Crystal  Space group  Case  Functional  Formation energy E$_{f}$ [eV]
Cu1 Mg1 Pd2  P4/mmm  neutral magnesium-site vacancy (V$_{Mg}$), at the Mg-rich extreme  r²SCAN  2.32
KMg2V4Si8O24  P2  neutral O vacancy, O-rich  r²SCAN  5.55
Cu3 K1 S4 W1  P2$_{1}$  neutral copper-site vacancy (V$_{Cu}$), at the Cu-rich extreme  r²SCAN  1.02
Ba2 Cu2 Hf1 Te5  C2/m  neutral copper-site vacancy (V$_{Cu}$), at the Cu-rich extreme  r²SCAN  0.21
Co2 Fe1 Ni1 Pt2  Cmmm  neutral iron-site vacancy (V$_{Fe}$), at the Fe-rich extreme  r²SCAN  2.08
alpha-strontium aluminate  -  neutral oxygen-site vacancy (V$_{O}$), at the O-rich extreme  r²SCAN  6.49
LiCdAl3P4  P-43m  neutral Cd vacancy, Cd-rich  r²SCAN  3.53
Mg30CoFeO32  P4/mmm  neutral O vacancy, O-rich  r2SCAN+U  6.93
Pb2Be8AlTaO14  Pmc21  neutral O vacancy, O-rich  r²SCAN  6.76
Li7 N8 Zn8  F$\bar{4}$3m  neutral nitrogen-site vacancy (V$_{N}$), at the N-rich extreme  r²SCAN  -0.07
Ba3 O12 Rb1 Zr4  Im$\bar{3}$m  neutral oxygen-site vacancy (V$_{O}$), at the O-rich extreme  r²SCAN  0.22
Al2 B12 Mo3  Cmmm  neutral aluminum-site vacancy (V$_{Al}$), at the Al-rich extreme  r²SCAN  1.50
chrysoberyl (beryllium aluminate)  -  neutral aluminum-site vacancy (V$_{Al}$), at the Al-rich extreme  r²SCAN  12.83
germanium disulfide (GeS$_{2}$)  I$\bar{4}$2d  neutral germanium-site vacancy (V$_{Ge}$), at the Ge-rich extreme  r²SCAN  3.37
As2 Cd1 Mg1 Se1 Sr2  P2/m  neutral selenium-site vacancy (V$_{Se}$), at the Se-rich extreme  r²SCAN  5.09
Fe2 Mg1 O3  P$\bar{1}$  neutral iron-site vacancy (V$_{Fe}$), at the Fe-rich extreme  r2SCAN+U  0.56
Sr5La2Pd17  P-3m1  neutral Pd vacancy, Pd-rich  r²SCAN  0.88
Bi3 O11 Pd3  Pn$\bar{3}$  neutral oxygen-site vacancy (V$_{O}$), at the O-rich extreme  r²SCAN  1.06
Ge2 Si13 Ti33  F222  neutral titanium-site vacancy (V$_{Ti}$), at the Ti-rich extreme  r²SCAN  0.13
ScInO3  Ibca  neutral O vacancy, O-rich  r²SCAN  4.83
Al2 Cu1 Se4  I$\bar{4}$2m  neutral selenium-site vacancy (V$_{Se}$), at the Se-rich extreme  r²SCAN  1.75
As4 Ca3 Co1 O14  C2  neutral oxygen-site vacancy (V$_{O}$), at the O-rich extreme  r2SCAN+U  2.56
N2 U1 Zr1  R$\bar{3}$m  neutral nitrogen-site vacancy (V$_{N}$), at the N-rich extreme  r²SCAN  4.47
Ca2Cd2As2Se  R-3m  neutral Se vacancy, Se-rich  r2SCAN+rVV10  5.12